First-principles data

hybrid DFT (HSE06) gives L10 NbIr (+1.6% biaxial strain in (110), no Poisson relaxation) a density of states N(E) averaged over approximately E_F ± 0.2 eV of 0.696 states/eV per atom, an average Fermi velocity of 7.114 10⁵ m/s, a strain energy of 15.94 meV per atom and an average in-plane stress (tensile positive) of 9.709 GPa.
DFT (PBEsol) gives PdPt2Sb2 [R-3m] (under uniaxial strain of +1% in the [1-100] direction) a density of states N(E) averaged over approximately E_F ± 0.2 eV of 0.367 states/eV per atom, a strain energy of 0.351 meV per atom and a uniaxial normal stress (compression negative) of 0.569 GPa.
As measured, Ag2O (cubic, Pn-3m) has a formation enthalpy of -31 kJ/mol (298 K). hybrid DFT (HSE06) gives Ag2O [P42/mnm] a ΔE_f of 0.09 eV atom⁻¹.
DFT (PBEsol) predicts that SrLaCuGa [F-43m] has an average volume per atom of 25.3 A^3/atom.
hybrid DFT (HSE06) predicts that Cs2Li4Br3Cl3 [I222] has a theoretical density of 3.161 g/cm^3, an average nearest-neighbor distance of 2.646 angstrom, a lattice constant a of 5.864 angstrom, a unit-cell edge length b of 5.908 angstrom, a c-axis length of 19.40 angstrom and an average distance from Br to its 2 nearest neighbors of 2.588 angstrom.
r²SCAN+SOC predicts that HfTiWN3 [I4mm] (remark: doubtful) has a density of states N(E) averaged over approximately E_F ± 0.2 eV of 0.290 states/eV per atom.
DFT (PBEsol) predicts that Zr4Rh4AsP3 [P-43m] has a v_L (polycrystal) of 5.854 km/s, a v_t (polycrystal) of 2.897 km/s and a Debye temperature from elastic wave velocities of 372.7 K.
HSE06+BSE gives Cs2KYNb2O8 [P3m1] a ground-state direct-exciton binding energy of 1.712 eV, a lowest optically allowed excitonic transition energy of 4.790 eV and a refractive index n at 589 nm with electron-hole interaction of 1.891.
AM05 gives SrAuAs [P-6m2] a density of states N(E) averaged over approximately E_F ± 0.2 eV of 0.248 states/eV per atom and an average Fermi velocity of 3.857 10⁵ m/s.
DFT (r2SCAN) predicts that HgBe3S3Se [R3m] (+2% uniaxial strain along [11-20]) has a strain energy of 2.186 meV per atom and a uniaxial normal stress (compression negative) of 1.953 GPa.
hybrid DFT (HSE06) gives spinel Ge3N4 (under uniaxial strain of -1.5% in the [111] direction) a calculated electronic band gap of 3.29 eV.
r²SCAN+rVV10 predicts that Pb3O4 [Pbam] (under uniaxial strain of +3% in the [010] direction) has a strain energy of 4.420 meV per atom and a uniaxial normal stress (compression negative) of 2.761 GPa.
PET-OMat-S (machine-learned potential) gives c-Zr3N4 [I-43d] (under biaxial strain of +1% in the (110) plane) (remark: without LO-TO splitting) a top zone-centre optical mode of 631 1/cm.
DFT (r2SCAN) predicts that IrGe [P213] (on the lattice of CoGe) has a density of states N(E) averaged over approximately E_F ± 0.2 eV of 0.090 states/eV per atom.
MACE-MPA-0+D3(BJ) (machine-learned potential) predicts that CdI2-type VI2 (under uniaxial strain of +3% in the [1-100] direction) (remark: without LO-TO splitting) has a top zone-centre optical mode of 211 1/cm.
MACE-MPA-0 (machine-learned potential) gives K3ScCl6 [R-3] a minimum optical phonon frequency ω_min at the Γ point (imaginary modes negative) of 45.43 1/cm.
rMS-RPBEl predicts that Mg2TeO5 [Cmcm] has a CBM effective mass of 0.46 mₑ.
HSE12 predicts that CaMg2Au3 [P4/mmm] (remark: without LO-TO splitting) has a top zone-centre optical mode of 244 1/cm.
PET-OMat-S (machine-learned potential) predicts that Ba2ZnSeO6 [Fm-3m] has a Hill shear modulus of 44.08 GPa, a Hill-averaged Young's modulus of 117.7 GPa, a C11 of 139.5 GPa, a C12 of 109.2 GPa, a C44 of 86.92 GPa and a Poisson's ratio (Hill) of 0.336.
DD-r²SCANH predicts that Ba2SiGeO6 [Fm-3m] has a calculated electronic band gap of 2.57 eV.
LAK gives Bi2O2Te [I4/mmm] an average volume per atom of 21.4 A^3/atom.
SCAN gives Sc2InYN4 [P2/m] (remark: doubtful: it includes the strain energy of another functional's geometry) a ΔE_f of -1.55 eV atom⁻¹.
DFT (r2SCAN) gives Cd2MgCaSe4 [P2/m] a CBM effective mass of 0.24 mₑ.
HSE12 gives ScAl2N3 [P3m1] (pressure: 8 GPa) a calculated smallest direct gap of 4.662 eV.
DFT (r2SCAN) gives Al4PAs2Sb [P-42m] an average volume per atom of 23.8 A^3/atom.
Experimentally, TaB2 (P6/mmm) has a density of 12.58 g/cm³. DFT (r2SCAN) gives TaB2 [I41/amd] a lattice constant a of 3.191 angstrom, a c-axis length of 10.73 angstrom, a theoretical density of 12.32 g/cm^3 and an average nearest-neighbor distance of 1.988 angstrom.
MS2 predicts that AuBiOTe [Cmme] (pressure: 4.5 GPa) has a density of states N(E) averaged over approximately E_F ± 0.2 eV of 0.022 states/eV per atom.
r²SCAN+rVV10 gives Lu2IrNi3 [R-3m] a calculated electronic band gap of 0.00 eV.
PET-OMAD-S (machine-learned potential) predicts that Nb3Pd [Pm-3n] has a ΔE_f of -0.18 eV atom⁻¹.
hybrid DFT (HSE06) predicts that LiGeSb [P63mc] has a ΔE_f of -0.19 eV atom⁻¹.
r²SCAN+rVV10 predicts that Sn2Ge2SSe3 [R3m] (under uniaxial strain of +1.5% in the [11-20] direction) has an average volume per atom of 24.4 A^3/atom.
DFT (PBEsol) predicts that L12 CrPd3 [Pm-3m] (uniaxially strained by -1.5% along [001], zero transverse strain) has a density of states N(E) averaged over approximately E_F ± 0.4 eV of 1.135 states/eV per atom, a maximum phonon frequency at Γ (simulation cell) of 268.5 1/cm, a maximum site-projected spin moment of 2.971 μB, a strain energy of 2.493 meV per atom and a uniaxial normal stress (compression negative) of -3.921 GPa.